intermetallic HfTiIn$_2$ (P4/mmm, tetragonal) was studied in r2SCAN, where its In 5p electron count per atom (filled states) equals 2.4 and its centroid of the occupied In 5p PDOS (E$_F$ = 0) equals -3.23 eV.
Within r2SCAN, intermetallic Y$_2$Pd$_2$Zn$_3$ (C2/m, monoclinic) is found to have a density of electronic states at ε$_F$ of 0.47 per eV per atom.
Within r2SCAN+rVV10, Rb$_2$PtSeS (Imm2, orthorhombic) is found to have a linear pressure coefficient of E$_g$ of 12.8 meV/GPa, a theoretical bandgap volume deformation potential α$_V$ of -0.46 eV, a theoretical slope of the minimum direct gap vs. ln(V/V$_0$) of -1.15 eV and a B of 35.9 GPa.
Within r2SCAN, Sr$_3$CuSb$_2$O$_9$ (C2/m, monoclinic) (remark: elastically unstable) is found to have a volumetric mass density of 6.18 g/cm^3.
Within r2SCAN+rVV10, La$_8$PtSe$_4$S$_3$ (R-3m, rhombohedral) is found to have a shortest La–S bond length of 2.94 Å, a shortest La–Pt bond length of 2.95 Å and a shortest La–Se bond length of 3.06 Å.
V2Cr4Zn3C3 (C2/c) was studied in r2SCAN, where its resistivity–mean free path product along the worst axis equals 188 ×10⁻¹⁶ Ω m².
Li5ReN4 (Pmmn) was studied in r2SCAN, where its principal component of the electric field gradient at the rhenium site equals 11.1 ×10²¹ V/m², its rhenium electric field gradient (EFG) asymmetry parameter equals 0.35, its absolute value of the nuclear quadrupole coupling constant of rhenium equals 521 MHz and its highest-frequency Re NQR line equals 153 MHz.
Within r2SCAN+U, cobalt iron fluoride (CoFe$_2$F$_8$) (I-42m, tetragonal) is found to have a largest magnetic moment from the spin density integrated over an atomic sphere of 4.04 μB.